Simulation summary

Within MS2, Zr4FeNiAs2 (Pm) is found to have a density of states N(E) averaged over approximately EF ± 0.2 eV of 0.762 states/eV per atom.
PrAuO₃ (R-3c, rhombohedral) (using the PrCuO₃ cell parameters) was studied in GGA-PBEsol, where its density of states N(E) averaged over approximately EF ± 0.2 eV equals 1.276 states/eV per atom, its spin polarization around the Fermi energy equals 87.76 % and its largest local magnetic moment (spin contribution) equals 1.788 Bohr magnetons.
VSe (P63/mmc) (+2.4% uniaxial strain along [1-100]) was studied in TM (remark: not the ground state), where its density of states N(E) averaged over approximately EF ± 0.2 eV equals 0.446 states/eV per atom, its mean Fermi velocity ⟨vF⟩ equals 3.004 10⁵ m/s, its spin polarization around the Fermi energy equals 15.20 % and its largest local magnetic moment (spin contribution) equals 2.432 Bohr magnetons.
Within HSE06, Co₃Ru₂Cu₂ (C2/m, monoclinic) (using the Co₃Ni₂Cu₂ cell parameters) is found to have a density of states N(E) averaged over approximately EF ± 0.2 eV of 0.363 states/eV per atom, a spin polarization around the Fermi energy of 19.92 % and a largest local magnetic moment (spin contribution) of 2.054 Bohr magnetons.
Within optB88-vdW, BaAuRhP₂ (I-4m2, tetragonal) is found to have a density of states N(E) averaged over approximately EF ± 0.2 eV of 0.786 states/eV per atom.
Within r²SCAN, TaAgCu (P4/nmm, tetragonal) (-1.5% [100] uniaxial strain) is found to have a density of states N(E) averaged over approximately EF ± 0.2 eV of 0.378 states/eV per atom, an elastic strain energy of 2.427 meV/atom and a σ (uniaxial, tension positive) of -3.302 GPa.
Within GFN1-xTB (tight binding), CoTi₂S₄ (C2/m, monoclinic) (pressurized to 6 GPa) (remark: doubtful: it relaxed to a cell whose proportions differ from the given one's by over 8%) is found to have a density of states N(E) averaged over approximately EF ± 0.2 eV of 1.572 states/eV per atom.
Within r²SCAN+SOC, LaDyCu2Si2 (P-3m1) (remark: doubtful) is found to have a density of states N(E) averaged over approximately EF ± 0.2 eV of 0.942 states/eV per atom.